First-principles data

Q: What does r²SCAN give for Cu4Sb (I4/m)?
A: The unscreened plasma energy of the conduction electrons is 6.95 eV, the minimum unscreened ħω_p over polarizations is 6.65 eV, the ħω of the lowest plasmon is 15.99 eV, the negative of the ratio of the real to the imaginary part of the permittivity at 633 nm is 0.55, the solar absorptance αs (opaque) is 30 % and the visible transmittance T_vis at a film thickness of 10 nm is 23 %.

Task: estimate the r²SCAN result for SrCaNi8Sn4 (I422).
Answer: unscreened plasma energy of the conduction electrons 3.33 eV, minimum unscreened ħω_p over polarizations 3.00 eV, ħω of the lowest plasmon 13.55 eV, negative of the ratio of the real to the imaginary part of the permittivity at 633 nm 0.13, solar absorptance αs (opaque) 45 % and visible transmittance T_vis at a film thickness of 10 nm 42 %

Q: What does r²SCAN give for Fe5Al3 (Im-3m)?
A: The unscreened plasma energy of the conduction electrons is 5.11 eV, the ħω of the lowest plasmon is 18.62 eV, the negative of the ratio of the real to the imaginary part of the permittivity at 633 nm is 0.22, the solar absorptance αs (opaque) is 38 %, the visible transmittance T_vis at a film thickness of 10 nm is 34 % and the average interband contribution to Im(ε) in the 800–2500 nm range is 32.

Task: estimate the r²SCAN result for Ba2CuZn3 (Fmmm).
Answer: unscreened plasma energy of the conduction electrons 4.23 eV, minimum unscreened ħω_p over polarizations 3.88 eV, ħω of the lowest plasmon 7.59 eV, negative of the ratio of the real to the imaginary part of the permittivity at 633 nm 1.3, solar absorptance αs (opaque) 30 % and visible transmittance T_vis at a film thickness of 10 nm 46 %

Q: What does r²SCAN give for Sr2Ir4SnGe3 (P-4m2)?
A: The unscreened plasma energy of the conduction electrons is 3.63 eV, the minimum unscreened ħω_p over polarizations is 1.90 eV, the ħω of the lowest plasmon is 14.80 eV, the negative of the ratio of the real to the imaginary part of the permittivity at 633 nm is 0.28, the solar absorptance αs (opaque) is 42 % and the visible transmittance T_vis at a film thickness of 10 nm is 30 %.

Q: What does r²SCAN give for La5Sn3Cl (P6_3/mcm)?
A: The unscreened plasma energy of the conduction electrons is 1.46 eV, the minimum unscreened ħω_p over polarizations is 1.07 eV, the ħω of the lowest plasmon is 8.02 eV, the solar absorptance αs (opaque) is 55 %, the visible transmittance T_vis at a film thickness of 10 nm is 29 % and the energy width ΔE of the hyperbolic window is 0.00 eV.

Q: What does r²SCAN give for ZrCuZnSn (Pmmm)?
A: The unscreened plasma energy of the conduction electrons is 4.81 eV, the minimum unscreened ħω_p over polarizations is 4.58 eV, the ħω of the lowest plasmon is 14.97 eV, the solar absorptance αs (opaque) is 48 %, the visible transmittance T_vis at a film thickness of 10 nm is 23 % and the energy width ΔE of the hyperbolic window is 0.00 eV.

Q: What does r²SCAN give for Hf2ZrIn (P4/mmm)?
A: The unscreened plasma energy of the conduction electrons is 3.72 eV, the minimum unscreened ħω_p over polarizations is 3.66 eV, the ħω of the lowest plasmon is 14.77 eV, the negative of the ratio of the real to the imaginary part of the permittivity at 633 nm is 0.34, the solar absorptance αs (opaque) is 38 % and the visible transmittance T_vis at a film thickness of 10 nm is 24 %.

Q: What does r²SCAN give for SrIrO3 (R-3c)?
A: The unscreened plasma energy of the conduction electrons is 2.26 eV, the minimum unscreened ħω_p over polarizations is 2.13 eV, the ħω of the lowest plasmon is 1.10 eV, the above-plasmon transparency window width is 0.00 eV, the solar absorptance αs (opaque) is 66 % and the visible transmittance T_vis at a film thickness of 10 nm is 48 %.

Q: What does r²SCAN give for Mg4Rh3Cu (I4/mmm)?
A: The unscreened plasma energy of the conduction electrons is 5.33 eV, the minimum unscreened ħω_p over polarizations is 4.91 eV, the ħω of the lowest plasmon is 15.03 eV, the negative of the ratio of the real to the imaginary part of the permittivity at 633 nm is 0.59, the solar absorptance αs (opaque) is 35 % and the visible transmittance T_vis at a film thickness of 10 nm is 30 %.

Task: estimate the r²SCAN result for YScNi4 (F-43m).
Answer: unscreened plasma energy of the conduction electrons 3.14 eV, ħω of the lowest plasmon 10.44 eV, negative of the ratio of the real to the imaginary part of the permittivity at 633 nm 0.67, solar absorptance αs (opaque) 35 %, visible transmittance T_vis at a film thickness of 10 nm 23 % and average interband contribution to Im(ε) in the 800–2500 nm range 55

Task: estimate the r2SCAN+rVV10 result for Ba4La3YTe8 (R-3m).
Answer: unscreened plasma energy of the conduction electrons 3.48 eV, minimum unscreened ħω_p over polarizations 3.26 eV, ħω of the lowest plasmon 11.13 eV, solar absorptance αs (opaque) 67 %, visible transmittance T_vis at a film thickness of 10 nm 87 % and energy width ΔE of the hyperbolic window 0.00 eV

Q: What does r²SCAN give for Rh4AgZn5 (P4/mmm)?
A: The unscreened plasma energy of the conduction electrons is 5.70 eV, the minimum unscreened ħω_p over polarizations is 4.71 eV, the negative of the ratio of the real to the imaginary part of the permittivity at 633 nm is 0.16, the solar absorptance αs (opaque) is 37 %, the visible transmittance T_vis at a film thickness of 10 nm is 26 % and the energy width ΔE of the hyperbolic window is 0.00 eV.

Q: What does r²SCAN give for Au6GaSi (P-1)?
A: The unscreened plasma energy of the conduction electrons is 6.10 eV, the minimum unscreened ħω_p over polarizations is 5.77 eV, the ħω of the lowest plasmon is 10.79 eV, the negative of the ratio of the real to the imaginary part of the permittivity at 633 nm is 0.99, the solar absorptance αs (opaque) is 23 % and the visible transmittance T_vis at a film thickness of 10 nm is 21 %.

Q: What does r²SCAN give for Ca3Au3Si (C2/m)?
A: The unscreened plasma energy of the conduction electrons is 3.35 eV, the minimum unscreened ħω_p over polarizations is 1.86 eV, the ħω of the lowest plasmon is 11.64 eV, the negative of the ratio of the real to the imaginary part of the permittivity at 633 nm is 0.36, the solar absorptance αs (opaque) is 41 % and the visible transmittance T_vis at a film thickness of 10 nm is 38 %.

Task: estimate the r²SCAN result for CaNiSi2 (R-3m).
Answer: unscreened plasma energy of the conduction electrons 4.83 eV, minimum unscreened ħω_p over polarizations 3.77 eV, ħω of the lowest plasmon 15.68 eV, solar absorptance αs (opaque) 52 %, visible transmittance T_vis at a film thickness of 10 nm 43 % and energy width ΔE of the hyperbolic window 0.00 eV